First-principles data

Q: What does r²SCAN give for ordered Hf<sub>0.25</sub>Zr<sub>0.75</sub>TaN [I4mm]?
A: The density is 11.86 g/cm³, the mean distance to the nearest neighbour is 2.147 Å, the lattice constant a is 4.712 Å, the lattice constant c is 15.54 Å, the mean distance from Zr to its 5 nearest neighbours is 2.328 Å and the mean distance from Hf to its 5 nearest neighbours is 2.321 Å.